Calculations on a neutral Zn vacancy (V_{Zn}) (site 3 of 3) in Mg2Zn3Se3Te2 (space group Cm, monoclinic) (30-atom simulation cell) with r²SCAN yield a mean outward shift of the defect site's first shell of neighbours of -0.073 Å and a largest shift of a host atom of 0.283 Å. With GGA-PBEsol, we obtain for a (010)-oriented surface of CaAs2 (space group P2_1/m, monoclinic) (thickness t = 9.4 Å) a work function of 3.98 eV. With PBEsol+DMFT, we obtain for Zn at the Pd position (Zn_{Pd}) (4-fold site) in La2FePd3As4 (space group C222, orthorhombic) (sublattice concentration 1/9) (remark: not the ground state) a largest lasting moment of a d shell in the paramagnet of 2.109 μB and a largest instantaneous moment of a d shell of 2.443 μB. Calculations on a (010)-oriented slab of manganese tetraboride (MnB4) (thickness ~11 Å, C replacing the outermost B atoms) with GGA-PBEsol (remark: doubtful) yield a density of states within about 0.2 eV of the Fermi level of 0.302 states/eV per atom. Calculations on the (010) surface of Pt5PdGe2Si (space group Amm2) (22.8 Å film) with HSE12s yield a theoretical band gap of 0.00 eV. Calculations on Li substituting for Zr in BaZrO3 (space group I4/mcm) (1 in 6) with HSE yield a theoretical widest gap near the Fermi level of 3.703 eV, a theoretical gap between filled and empty levels of 0.000 eV, a net spin moment of the cell of 3 μB and a largest spin moment on one atom of 0.451 μB. Measurements on undoped BaZrO3 (cubic perovskite, Pm-3m) find a band gap of 5.3 eV. Calculations on N substituting for O (site 1 of 3) in YCrO4F (space group C2/m) (1 in 16) with r²SCAN+rVV10 yield a substitution energy of 4.62 eV. With r²SCAN, we obtain for a neutral V-on-Ni antisite (next to 12 Ni) in VNi7 (space group Fm-3m) (32-atom cell, Ni-rich) a formation energy of -1.12 eV. Calculations on Hf2CrSi2 (space group P4/mbm) with HISS yield a density of states within about 0.4 eV of the Fermi level of 0.274 states/eV per atom. With DD-RSH-CAM, we obtain for a neutral O vacancy (V_{O}) in BaP2O4H4 (space group Ccce, orthorhombic) (44-atom simulation cell) a theoretical widest gap near the Fermi level of 6.866 eV and a theoretical gap between filled and empty levels of 6.866 eV. Calculations on a (110)-oriented surface of Rh2NiAl (space group Fm-3m, cubic) (thickness t = 4.2 Å) with DFT-LDA (remark: doubtful: it includes the strain energy of another functional's geometry) yield a surface energy of 2.53 J/m². With r²SCAN, we obtain for Pt5Sn2 (space group P4/mmm, tetragonal) a lattice constant a of 4.020 Å and a lattice constant c of 7.604 Å. With GGA-PBEsol, we obtain for Cu3ScIn2O6 (space group C2/m, monoclinic) a volume of 13.3 Å³ per atom. With GAM, we obtain for AuCu4Ag2In2 (space group C2/m, monoclinic) a formation energy of -0.02 eV per atom. With r²SCAN, we obtain for the (110) surface of HfTi3C2N2 (space group P4mm) (8.7 Å film) a density of states within about 0.2 eV of the Fermi level of 0.218 states/eV per atom. Calculations on a two-dimensional crystal of WMoSSe3 (space group Pm, monoclinic) (1L) with r²SCAN+D3(BJ) yield a formation energy of -0.68 eV per atom. Calculations on Nb at the Cd position (Nb_{Cd}) in wurtz-stannite Cu2CdSiS4 (sublattice concentration 1/4) with PET-OMat-S (machine-learned potential) yield a substitution energy of 1.58 eV. With r²SCAN, we obtain for a (001)-oriented surface of rock-salt cerium monoxide (thickness t = 7.4 Å) a density of states within about 0.2 eV of the Fermi level of 2.000 states/eV per atom. With BEEF-vdW, we obtain for Ag at the Zr position (Ag_{Zr}) in Co2ZrSi2 (space group I4/mmm, tetragonal) (sublattice concentration 1/5) a density of states within about 0.4 eV of the Fermi level of 0.568 states/eV per atom. Calculations on a (110)-oriented surface of RuSn4 (space group Ccce, orthorhombic) (thickness t = 5.5 Å) with HSE yield a work function of 4.52 eV. Calculations on a (100)-oriented surface of Pd7ZnSb2As2 (space group I4/mmm, tetragonal) (thickness t = 8.0 Å) with GGA-PBEsol yield a density of states within about 0.2 eV of the Fermi level of 0.438 states/eV per atom. Calculations on P at the O position (P_{O}) in KScO2 (space group P6_3/mmc, hexagonal) (sublattice concentration 1/16) with r²SCAN yield a lattice constant a of 3.243 Å, a lattice constant c of 12.73 Å, a mean distance from the doped site to its 3 nearest neighbours of 2.600 Å and a change in volume per atom of 6.412 %. With GGA-PBEsol, we obtain for a (110)-oriented surface of Pb3SnS2Se2 (space group P4/mmm, tetragonal) (thickness t = 8.9 Å) an ionization potential of 4.23 eV. With r²SCAN, we obtain for the (101) surface of Ru4RhAl5 (space group P4/mmm) (8.7 Å film) a mean distance to the nearest neighbour of 2.510 Å, a distance between the film's outermost nuclei of 7.952 Å and a shortest distance between two atoms of 2.456 Å.